Computed values

At the PBE level, Al$_3$ZnTiZr$_3$ in Pm, monoclinic shows a mean distance d$_{avg}$ of the 12 nearest atoms from the Zn site of 2.960 Å.